Relaxed structures from a DFT study of these cases:
- N on Si's site with added H near the interface of nitrided SiO2 on 4H-SiC(11-20)
- N on Si's site near the interface of nitrided SiO2 on 4H-SiC(11-20)

They can include metastable forms and reference structures, such as a clean host or a free molecule. Learned potentials proposed many of the starting structures, and made any amorphous part.

A periodic cell (C68H5N13O60Si106), relaxed in r2SCAN:
252
Lattice="10.6618 0 0 0 10.0772 0 0.2082 1.0451 27.3764" pbc="T T T"
Si 2.624 0.178 0.598
C 2.713 2.142 0.563
Si 0.938 2.894 0.638
Si 8.004 0.416 0.727
Si 9.938 5.398 0.687
Si 6.188 7.83 0.716
C 6.29 9.704 0.703
Si 6.257 2.869 0.789
Si 4.575 5.3 0.781
Si 0.922 7.853 0.776
N 7.842 2.166 0.914
N 6.2 4.621 0.905
N 0.864 4.657 0.859
N 4.612 7.053 0.908
N 9.995 7.149 0.906
N 0.992 9.617 0.851
C 0.029 2.143 2.136
C 8.92 4.683 2.132
C 3.605 9.675 2.13
Si 0.062 0.254 2.172
Si 5.362 0.279 2.201
Si 3.57 2.76 2.205
Si 8.899 2.793 2.182
C 3.569 4.658 2.224
Si 1.805 5.288 2.209
Si 7.151 5.301 2.207
C 1.86 7.169 2.227
C 7.19 7.188 2.163
Si 3.632 7.769 2.211
Si 8.965 7.815 2.188
C 8.948 9.716 2.16
C 5.335 2.163 2.251
Si 2.704 0.237 3.712
Si 8.054 0.266 3.739
C 2.68 2.136 3.73
Si 0.904 2.77 3.727
Si 9.806 5.301 3.736
Si 6.282 7.817 3.741
C 0.922 9.705 3.743
C 6.271 9.709 3.731
C 8.05 2.169 3.757
Si 6.257 2.786 3.77
C 0.919 4.662 3.755
C 6.27 4.68 3.769
Si 4.479 5.293 3.767
C 4.501 7.193 3.769
C 9.813 7.202 3.76
Si 0.94 7.812 3.76
Si 0.043 0.259 5.286
Si 5.378 0.26 5.273
C 5.367 2.156 5.296
C 10.697 2.153 5.281
Si 3.584 2.772 5.279
Si 8.923 2.781 5.297
C 3.588 4.661 5.296
C 8.923 4.671 5.285
Si 1.81 5.293 5.292
Si 7.148 5.304 5.303
C 1.821 7.19 5.295
C 7.155 7.198 5.29
Si 3.6 7.817 5.291
Si 8.93 7.82 5.298
C 3.597 9.707 5.265
C 8.928 9.708 5.285
Si 2.702 0.264 6.812
Si 8.037 0.263 6.826
C 2.701 2.157 6.824
C 8.033 2.159 6.839
Si 0.924 2.778 6.823
Si 6.256 2.787 6.832
C 0.924 4.666 6.832
C 6.26 4.676 6.844
Si 4.479 5.3 6.832
Si 9.813 5.3 6.832
C 4.479 7.197 6.829
C 9.812 7.195 6.84
Si 0.925 7.818 6.827
Si 6.257 7.822 6.826
C 0.927 9.707 6.83
C 6.259 9.71 6.813
Si 5.368 10.352 8.341
C 5.368 2.171 8.365
C 10.7 2.153 8.366
Si 3.589 2.787 8.368
Si 8.924 2.778 8.38
C 3.591 4.674 8.368
C 8.925 4.666 8.376
Si 1.81 5.299 8.368
Si 7.152 5.307 8.383
C 1.801 7.195 8.362
C 7.148 7.199 8.37
Si 3.583 7.826 8.356
Si 8.919 7.818 8.378
C 3.588 9.717 8.353
C 8.926 9.707 8.369
Si 10.7 10.337 8.375
C 2.699 2.166 9.917
C 8.034 2.154 9.924
Si 0.917 2.775 9.912
Si 6.262 2.799 9.904
C 0.925 4.663 9.909
C 6.273 4.697 9.935
Si 4.492 5.313 9.897
Si 9.801 5.288 9.927
C 4.485 7.208 9.877
C 9.768 7.184 9.938
Si 0.91 7.812 9.903
Si 6.247 7.842 9.893
C 0.924 9.703 9.924
C 6.26 9.72 9.86
Si 2.698 10.347 9.899
Si 8.04 10.335 9.911
C 5.382 2.174 11.428
C 3.639 4.695 11.446
Si 1.842 5.283 11.432
C 1.837 7.188 11.395
Si 3.608 7.838 11.402
C 3.591 9.728 11.43
Si 5.374 10.349 11.376
C 10.694 2.142 11.454
Si 8.9 2.745 11.488
Si 3.595 2.794 11.459
C 8.904 4.665 11.481
Si 7.122 5.339 11.516
C 7.015 7.304 11.55
Si 8.912 7.819 11.511
C 8.934 9.696 11.457
Si 10.709 10.316 11.487
N 6.088 7.961 12.662
C 4.683 7.306 12.894
C 6.234 9.541 12.85
C 2.677 2.152 13.035
Si 0.901 2.72 13.018
Si 6.263 2.762 12.996
C 0.96 4.623 12.979
Si 4.561 5.337 12.993
Si 9.866 5.271 12.988
C 9.907 7.158 12.994
Si 1.023 7.78 12.965
Si 8.053 10.207 13.033
Si 2.708 10.345 12.995
C 8.003 2.067 13.069
C 6.311 4.665 13.081
C 0.963 9.667 13.076
H 6.811 7.465 14.018
N 5.24 2.077 14.236
N 2.138 7.073 14.16
N 10.599 1.969 14.326
N 3.572 4.629 14.294
Si 5.351 10.384 14.336
Si 1.962 5.35 14.391
Si 3.688 7.835 14.429
N 9.034 9.528 14.377
Si 3.68 2.863 14.453
Si 9.04 7.756 14.548
C 3.649 9.682 14.473
Si 9.019 2.709 14.563
C 9.078 4.601 14.586
Si 7.323 5.293 14.587
Si 10.618 10.3 14.567
N 7.505 7 14.654
H 3.151 10.022 15.39
O 6.383 10.05 15.527
O 1.046 5.093 15.732
H 8.451 2.207 15.832
O 9.905 7.068 15.779
O 4.284 7.312 15.848
O 6.497 4.705 15.858
Si 10.107 5.438 15.937
O 3.155 2.522 15.971
O 0.478 9.87 16.081
Si 6.453 9.991 17.116
O 4.168 4.651 17.153
Si 5.763 4.973 17.255
Si 3.343 3.287 17.406
O 9.627 4.98 17.414
Si 4.712 7.56 17.387
O 5.216 9.08 17.607
O 7.844 9.341 17.556
O 6.44 1.399 17.709
O 5.897 6.509 17.721
Si 0.57 9.933 17.715
O 0.41 1.401 18.135
O 1.913 3.534 18.087
O 6.389 3.961 18.342
O 2.003 9.41 18.256
O 3.483 7.314 18.41
O 4.223 2.424 18.472
O 10.125 9.098 18.573
Si 5.827 2.494 18.706
Si 0.971 2.612 19.026
Si 9.921 4.97 19.002
Si 8.566 9.243 18.993
O 0.48 5.995 19.319
Si 2.802 8.469 19.313
O 10.355 3.488 19.481
O 7.914 7.973 19.752
O 8.655 5.452 19.902
O 8.29 10.532 19.948
O 4 9.262 20.053
O 6.277 2.207 20.212
O 1.852 2.103 20.277
O 1.838 7.866 20.471
Si 0.697 6.763 20.731
Si 8.461 6.834 20.749
Si 7.223 1.136 20.968
O 9.93 7.384 21.204
Si 4.589 9.727 21.48
O 6.181 10.074 21.494
O 3.77 0.988 21.841
Si 2.38 1.79 21.756
O 1.061 5.7 21.905
O 7.49 6.61 22.016
O 8.068 1.94 22.1
O 1.194 0.944 22.48
O 4.302 8.541 22.542
O 2.679 3.127 22.628
O 9.696 4.102 22.628
O 7.018 4.202 22.913
Si 8.339 3.258 23.014
Si 0.194 5.138 23.157
Si 6.858 5.779 23.274
O 5.322 6.282 23.551
Si 4.944 7.854 23.852
O 10.195 6.347 23.976
O 6.392 8.513 24.07
Si 1.036 10.823 24.077
Si 2.333 3.368 24.19
O 1.213 4.513 24.234
O 10.148 10.707 24.45
O 8.594 2.774 24.547
O 1.919 9.564 24.529
O 7.705 5.961 24.654
O 1.669 2.037 24.825
O 8.889 8.245 25.043
O 7.569 10.512 25.007
O 3.61 3.744 25.089
Si 9.105 6.645 25.11
O 4.012 8.2 25.147
Si 8.9 1.327 25.189
Si 7.437 8.925 25.202
Si 2.856 9.158 25.78
Si 4.038 4.002 26.622
O 9.533 6.124 26.584
O 6.916 8.405 26.635
O 3.39 10.485 26.621
O 9.159 1.331 26.78
O 5.591 3.486 26.836
H 0.402 3.629 26.78
O 4.104 5.631 26.848
O 1.883 8.367 26.807
H 5.96 11.093 27.187

A periodic cell (C68H5N13O60Si106, charge +1, net moment 1 μB), relaxed in r2SCAN:
252
Lattice="10.6618 0 0 0 10.0772 0 0.2082 1.0451 27.3764" pbc="T T T"
Si 2.634 0.172 0.594
C 2.724 2.131 0.561
Si 0.949 2.88 0.631
Si 8.018 0.4 0.721
Si 9.951 5.385 0.678
Si 6.197 7.815 0.712
C 6.304 9.688 0.702
Si 6.268 2.853 0.779
Si 4.588 5.286 0.776
Si 0.935 7.842 0.767
N 7.853 2.15 0.91
N 0.875 4.642 0.853
N 6.212 4.605 0.901
N 4.624 7.037 0.912
N 10.01 7.135 0.902
N 1.006 9.605 0.852
C 0.042 2.127 2.132
C 8.934 4.666 2.125
C 3.619 9.658 2.128
Si 0.075 0.238 2.166
Si 5.376 0.262 2.196
C 5.348 2.145 2.246
Si 3.583 2.743 2.198
Si 8.912 2.776 2.171
C 3.582 4.64 2.221
Si 1.819 5.272 2.199
Si 7.165 5.283 2.198
C 1.873 7.152 2.221
C 7.204 7.17 2.161
Si 3.644 7.752 2.207
Si 8.979 7.798 2.179
C 8.962 9.699 2.156
Si 2.72 0.216 3.705
Si 8.07 0.246 3.728
C 2.695 2.115 3.727
C 8.064 2.148 3.75
Si 0.919 2.75 3.716
C 0.934 4.642 3.749
Si 9.821 5.28 3.722
Si 6.297 7.796 3.737
C 0.939 9.684 3.74
C 6.287 9.688 3.73
Si 6.272 2.765 3.76
C 6.284 4.659 3.765
Si 4.493 5.272 3.76
C 4.516 7.173 3.771
C 9.829 7.181 3.753
Si 0.956 7.791 3.75
Si 0.062 0.236 5.276
Si 5.395 0.235 5.266
C 0.051 2.13 5.275
C 5.382 2.131 5.293
Si 3.6 2.747 5.27
Si 8.939 2.758 5.282
C 3.602 4.637 5.294
C 8.937 4.648 5.275
Si 1.825 5.269 5.28
Si 7.163 5.28 5.292
C 1.84 7.166 5.291
C 7.173 7.175 5.295
Si 3.619 7.793 5.29
Si 8.948 7.798 5.283
C 3.616 9.681 5.266
C 8.946 9.686 5.276
C 2.718 2.127 6.822
C 8.048 2.134 6.827
Si 0.941 2.751 6.81
Si 6.271 2.76 6.821
C 0.938 4.64 6.824
C 6.272 4.648 6.837
Si 4.492 5.27 6.825
Si 9.827 5.275 6.811
C 4.502 7.166 6.838
C 9.831 7.17 6.826
Si 0.949 7.791 6.817
Si 6.275 7.796 6.829
C 0.95 9.679 6.825
C 6.28 9.684 6.814
Si 2.725 10.31 6.807
Si 8.057 10.318 6.807
Si 8.94 7.797 8.348
Si 5.389 10.322 8.335
C 5.384 2.14 8.364
C 10.714 2.126 8.356
Si 3.603 2.751 8.361
Si 8.939 2.754 8.356
C 3.601 4.64 8.368
C 8.931 4.642 8.357
Si 1.824 5.268 8.354
Si 7.159 5.275 8.367
C 1.837 7.164 8.357
C 7.165 7.169 8.398
Si 3.615 7.79 8.365
C 3.619 9.678 8.357
C 8.95 9.683 8.353
Si 0.066 10.311 8.36
C 2.712 2.111 9.909
C 8.048 2.135 9.907
Si 0.933 2.743 9.892
Si 6.271 2.751 9.9
C 0.924 4.631 9.892
C 6.269 4.663 9.923
Si 4.483 5.264 9.904
Si 9.812 5.264 9.889
C 4.502 7.163 9.928
C 9.829 7.16 9.877
Si 0.951 7.785 9.882
Si 6.261 7.823 9.913
C 0.961 9.674 9.918
C 6.291 9.688 9.862
Si 2.737 10.298 9.898
Si 8.073 10.321 9.881
C 5.394 2.094 11.437
C 10.707 2.131 11.438
Si 8.921 2.751 11.449
C 3.591 4.602 11.424
C 8.903 4.655 11.449
Si 1.812 5.242 11.421
C 1.81 7.152 11.407
Si 3.573 7.764 11.447
Si 9.042 7.83 11.411
C 8.982 9.702 11.42
Si 5.421 10.25 11.394
Si 3.586 2.717 11.452
Si 7.125 5.288 11.475
C 7.185 7.285 11.547
C 3.627 9.66 11.458
Si 0.093 10.316 11.464
N 6.854 7.966 12.839
C 9.9 7.179 12.945
C 6.439 9.495 12.899
C 2.665 2.104 13.04
C 8.017 2.123 13.031
Si 0.893 2.716 13.006
Si 6.242 2.732 12.984
C 0.913 4.612 12.974
C 6.206 4.653 13.011
Si 4.388 5.223 13
Si 9.837 5.286 12.952
C 4.304 7.065 13.026
H 5.333 7.394 13.026
Si 0.999 7.778 12.98
Si 2.726 10.304 13.004
Si 8.153 10.314 12.986
C 0.968 9.672 13.079
N 7.333 7.308 14.026
N 5.243 2.022 14.237
N 10.573 2.032 14.327
N 3.442 4.547 14.328
N 1.924 7.078 14.296
N 9.061 9.625 14.338
Si 1.832 5.329 14.434
Si 7.191 5.45 14.369
Si 8.987 7.891 14.398
Si 5.392 10.309 14.363
Si 3.642 2.79 14.481
Si 8.976 2.783 14.533
C 8.94 4.705 14.519
Si 3.508 7.768 14.527
C 3.666 9.626 14.475
Si 10.646 10.363 14.578
H 3.218 10.034 15.393
O 6.394 9.988 15.564
O 0.834 5.132 15.73
O 9.522 7.121 15.733
H 8.395 2.296 15.801
O 6.441 5.218 15.764
Si 9.904 5.511 15.922
O 4.136 7.286 15.941
O 3.181 2.446 16.016
O 0.472 9.911 16.084
O 4.167 4.656 17.066
Si 5.727 5.095 17.202
Si 6.388 9.973 17.161
Si 3.359 3.298 17.413
O 9.475 5.095 17.417
Si 4.581 7.595 17.469
O 5.095 9.121 17.608
O 7.756 9.297 17.61
O 6.402 1.399 17.691
Si 0.531 9.994 17.73
O 5.772 6.567 17.851
O 0.362 1.468 18.113
O 1.918 3.565 18.058
O 6.462 3.98 18.096
O 1.956 9.484 18.293
O 4.263 2.528 18.519
O 3.354 7.347 18.48
O 10.077 9.14 18.549
Si 5.88 2.571 18.65
Si 0.941 2.677 19.003
Si 9.848 5.049 18.997
Si 8.53 9.269 19.024
O 0.403 6.081 19.312
O 10.323 3.566 19.419
Si 2.717 8.535 19.372
O 7.883 8.021 19.811
O 8.596 5.492 19.929
O 8.291 10.591 19.934
O 6.394 2.368 20.147
O 3.946 9.311 20.066
O 1.803 2.166 20.264
O 1.749 7.945 20.524
Si 0.639 6.804 20.753
Si 8.415 6.865 20.797
Si 7.232 1.229 20.941
O 9.88 7.408 21.254
O 6.146 10.192 21.419
Si 4.567 9.802 21.473
Si 2.344 1.845 21.742
O 3.745 1.062 21.82
O 1.029 5.714 21.89
O 7.442 6.633 22.05
O 8.064 1.976 22.112
O 1.178 0.972 22.462
O 4.323 8.612 22.538
O 2.636 3.179 22.616
O 9.685 4.119 22.643
O 7 4.221 22.947
Si 8.329 3.285 23.041
Si 0.182 5.159 23.164
Si 6.827 5.796 23.309
O 5.292 6.312 23.565
Si 4.945 7.894 23.842
O 10.173 6.368 23.971
O 6.402 8.534 24.058
Si 1.022 10.846 24.06
Si 2.315 3.398 24.188
O 1.21 4.558 24.247
O 10.133 10.72 24.428
O 1.91 9.591 24.518
O 8.587 2.79 24.569
O 7.684 5.986 24.681
O 1.644 2.064 24.809
O 7.561 10.527 25.025
O 3.605 3.742 25.083
Si 9.095 6.661 25.117
O 4.012 8.232 25.134
O 8.892 8.262 25.057
Si 8.899 1.335 25.191
Si 7.437 8.937 25.202
Si 2.85 9.177 25.764
Si 4.046 3.992 26.613
O 9.538 6.12 26.58
O 6.91 8.395 26.627
O 3.394 10.494 26.613
O 9.179 1.319 26.78
O 5.598 3.473 26.83
H 0.411 3.614 26.776
O 4.113 5.62 26.845
O 1.89 8.37 26.793
H 5.973 11.078 27.187

A periodic cell (C68H5N13O60Si106, charge +1, net moment 1 μB), relaxed in r2SCAN:
252
Lattice="10.6618 0 0 0 10.0772 0 0.2082 1.0451 27.3764" pbc="T T T"
Si 2.626 0.178 0.591
C 2.716 2.14 0.56
Si 0.941 2.893 0.632
Si 8.007 0.414 0.72
Si 9.94 5.396 0.68
Si 6.19 7.828 0.711
C 6.293 9.702 0.7
Si 6.261 2.868 0.783
Si 4.578 5.299 0.775
Si 0.924 7.852 0.771
N 7.845 2.164 0.913
N 6.202 4.62 0.904
N 0.866 4.655 0.857
N 4.615 7.051 0.909
N 9.998 7.147 0.905
N 0.995 9.615 0.851
C 0.032 2.142 2.134
C 8.924 4.682 2.13
C 3.608 9.673 2.129
Si 0.064 0.253 2.166
Si 5.365 0.278 2.195
C 5.338 2.161 2.249
Si 3.573 2.758 2.198
Si 8.903 2.791 2.175
C 3.572 4.656 2.221
Si 1.808 5.287 2.203
Si 7.154 5.3 2.201
C 1.862 7.168 2.226
C 7.192 7.186 2.162
Si 3.634 7.767 2.205
Si 8.967 7.813 2.182
C 8.951 9.715 2.158
Si 2.707 0.235 3.704
Si 8.058 0.264 3.731
C 2.683 2.134 3.728
Si 0.907 2.768 3.719
Si 9.809 5.299 3.728
Si 6.284 7.815 3.735
C 0.926 9.703 3.742
C 6.274 9.707 3.73
C 8.053 2.167 3.756
Si 6.261 2.784 3.763
C 0.922 4.66 3.753
C 6.273 4.678 3.768
Si 4.482 5.29 3.76
C 4.504 7.191 3.768
C 9.816 7.2 3.759
Si 0.943 7.81 3.754
Si 0.047 0.258 5.278
Si 5.381 0.258 5.265
C 5.371 2.154 5.295
C 10.7 2.151 5.28
Si 3.588 2.769 5.271
Si 8.928 2.779 5.29
C 3.591 4.659 5.294
C 8.926 4.669 5.284
Si 1.813 5.29 5.285
Si 7.152 5.301 5.296
C 1.824 7.188 5.295
C 7.159 7.195 5.292
Si 3.603 7.816 5.283
Si 8.934 7.818 5.291
C 3.6 9.704 5.264
C 8.932 9.706 5.283
Si 2.705 0.262 6.804
Si 8.042 0.262 6.817
C 2.705 2.154 6.824
C 8.037 2.156 6.838
Si 0.928 2.775 6.815
Si 6.26 2.784 6.824
C 0.927 4.663 6.83
C 6.263 4.673 6.844
Si 4.482 5.296 6.823
Si 9.816 5.297 6.823
C 4.483 7.193 6.829
C 9.815 7.192 6.84
Si 0.928 7.816 6.819
Si 6.259 7.82 6.819
C 0.931 9.704 6.83
C 6.263 9.707 6.814
Si 3.582 7.824 8.344
Si 5.37 10.351 8.331
C 5.371 2.168 8.366
C 10.704 2.151 8.366
Si 3.591 2.784 8.361
Si 8.929 2.775 8.371
C 3.593 4.671 8.366
C 8.928 4.663 8.375
Si 1.811 5.295 8.36
Si 7.157 5.298 8.376
C 1.804 7.192 8.364
C 7.156 7.192 8.378
Si 8.928 7.817 8.371
C 3.593 9.714 8.355
C 8.93 9.704 8.368
Si 10.705 10.336 8.367
C 2.703 2.164 9.918
C 8.037 2.151 9.923
Si 0.919 2.773 9.907
Si 6.266 2.79 9.898
C 0.928 4.662 9.908
C 6.272 4.691 9.934
Si 4.491 5.303 9.886
Si 9.804 5.285 9.919
C 4.487 7.202 9.878
C 9.773 7.182 9.94
Si 0.917 7.812 9.898
Si 6.238 7.844 9.867
C 0.928 9.702 9.925
C 6.265 9.715 9.865
Si 2.699 10.346 9.891
Si 8.049 10.335 9.901
C 5.388 2.16 11.434
C 3.643 4.691 11.442
Si 1.843 5.276 11.428
C 1.843 7.185 11.404
Si 3.604 7.842 11.382
C 3.593 9.723 11.435
Si 5.366 10.345 11.361
C 10.697 2.143 11.454
Si 8.902 2.742 11.482
Si 3.594 2.787 11.458
C 8.904 4.666 11.479
Si 7.117 5.316 11.509
Si 8.926 7.828 11.503
C 8.94 9.697 11.453
Si 10.716 10.319 11.483
C 7.009 7.303 11.58
N 6.07 7.974 12.583
C 4.734 7.306 12.905
C 6.247 9.488 12.86
C 2.68 2.154 13.037
Si 0.902 2.724 13.018
Si 6.269 2.746 12.998
C 0.962 4.627 12.978
Si 4.567 5.314 12.98
Si 9.866 5.269 12.983
C 9.894 7.157 12.994
Si 1.025 7.784 12.971
Si 8.075 10.203 13.028
Si 2.703 10.349 12.997
C 8.006 2.058 13.069
C 6.313 4.65 13.076
C 0.96 9.67 13.079
N 5.247 2.06 14.239
N 2.156 7.073 14.156
N 10.598 1.983 14.328
N 3.581 4.63 14.288
Si 5.341 10.373 14.345
Si 1.967 5.348 14.391
Si 3.692 7.847 14.434
N 9.039 9.538 14.38
Si 3.684 2.859 14.459
Si 9.058 7.777 14.547
C 3.64 9.685 14.474
Si 9.018 2.72 14.564
C 9.067 4.623 14.578
Si 7.309 5.296 14.58
Si 10.627 10.315 14.579
N 7.509 7.018 14.661
H 6.734 7.557 15.022
H 3.143 10.022 15.393
O 6.382 9.992 15.515
O 1.045 5.097 15.724
H 8.447 2.225 15.834
O 6.457 4.755 15.843
O 9.944 7.094 15.761
O 4.346 7.324 15.825
Si 10.111 5.458 15.94
O 3.16 2.53 15.973
O 0.486 9.879 16.08
Si 6.442 10 17.119
O 4.151 4.667 17.155
Si 5.743 4.989 17.263
Si 3.332 3.296 17.416
O 9.612 5.006 17.405
Si 4.697 7.575 17.397
O 5.195 9.098 17.601
O 7.827 9.34 17.555
O 6.421 1.422 17.658
O 5.887 6.527 17.727
Si 0.564 9.943 17.723
O 0.389 1.41 18.128
O 1.896 3.535 18.078
O 6.389 3.967 18.32
O 1.998 9.431 18.266
O 3.444 7.322 18.374
O 4.22 2.437 18.472
O 10.114 9.094 18.555
Si 5.826 2.5 18.694
Si 0.951 2.619 19.026
Si 9.905 4.982 19.001
Si 8.559 9.241 18.995
O 0.468 6 19.313
Si 2.788 8.472 19.316
O 10.331 3.494 19.463
O 7.902 7.974 19.746
O 8.636 5.46 19.892
O 8.289 10.537 19.935
O 4.011 9.23 20.045
O 6.287 2.203 20.188
O 1.833 2.112 20.273
O 1.825 7.866 20.466
Si 0.684 6.762 20.732
Si 8.448 6.836 20.752
Si 7.224 1.136 20.965
O 9.918 7.387 21.197
Si 4.589 9.72 21.474
O 6.18 10.074 21.479
Si 2.375 1.789 21.748
O 3.766 0.986 21.8
O 1.051 5.696 21.896
O 7.479 6.611 22.015
O 8.063 1.941 22.093
O 1.196 0.937 22.473
O 4.3 8.547 22.545
O 2.684 3.12 22.621
O 9.692 4.098 22.62
O 7.014 4.201 22.909
Si 8.336 3.258 23.013
Si 0.19 5.132 23.154
Si 6.851 5.776 23.276
O 5.316 6.282 23.551
Si 4.943 7.854 23.852
O 10.193 6.341 23.972
O 6.393 8.511 24.067
Si 1.036 10.819 24.072
Si 2.334 3.364 24.184
O 1.214 4.508 24.226
O 10.147 10.706 24.443
O 8.592 2.772 24.544
O 1.918 9.56 24.527
O 7.702 5.959 24.652
O 1.671 2.033 24.819
O 8.89 8.242 25.04
O 7.569 10.51 25.009
O 3.611 3.741 25.084
Si 9.104 6.643 25.106
O 4.014 8.199 25.148
Si 8.901 1.325 25.185
Si 7.438 8.922 25.198
Si 2.856 9.156 25.776
Si 4.041 4 26.614
O 9.532 6.121 26.581
O 6.919 8.401 26.634
O 3.391 10.482 26.619
O 9.163 1.33 26.776
O 5.593 3.484 26.834
H 0.403 3.626 26.776
O 4.106 5.629 26.845
O 1.886 8.364 26.806
H 5.962 11.091 27.185
